{"compound": "KNiP3O9", "space_group": "R3, rhombohedral", "method": "r2SCAN+U", "minimum P–O interatomic distance [angstrom]": 1.49, "minimum Ni–O interatomic distance [angstrom]": 2.06, "minimum K–O interatomic distance [angstrom]": 2.75}
{"compound": "CsAlF4", "space_group": "P-62m", "method": "r2SCAN meta-GGA", "minimum Al–F interatomic distance [angstrom]": 1.75, "minimum Cs–F interatomic distance [angstrom]": 3.12}
{"compound": "MgHg4S5", "space_group": "P3m1", "method": "r2SCAN+rVV10", "minimum Mg–S interatomic distance [angstrom]": 2.45, "minimum Hg–S interatomic distance [angstrom]": 2.54}
{"compound": "KMgCl3", "space_group": "P4/mbm, tetragonal", "method": "r2SCAN meta-GGA", "minimum Mg–Cl interatomic distance [angstrom]": 2.49, "minimum K–Cl interatomic distance [angstrom]": 3.20}